DFT results

Hf1 Pt2 Sc1 Sr1 [I4̄m2, #119] was studied in HSE06 (remark: doubtful: it includes the strain energy of another functional's geometry), where its E_form equals -1.0 eV/atom.

Within PBEsol, the (112̄0) face of potassium tantalate [R3̄, #148] (10.9 Å thick layer) is found to have an E_vac − E_VBM of 6.5 eV.

N replacing Se (N_Se) (site 1 of 5) in a sheet of ordered Hf₀.₇₅Ti₀.₂₅S₀.₇₅Se₁.₂₅ (1 of 15 replaced) was studied in r2SCAN (remark: doubtful), where its workfunction equals 6.3 eV.

Y substituting for La (site 2 of 3) in La2O3 [R-3] (1 in 12) was studied in HSE06, where its calculated largest gap near EF equals 4.949 eV and its calculated E_gap (HOMO-LUMO) equals 4.949 eV. Experimentally, undoped La2O3 (P-3m1) has a band gap of 5.9 eV.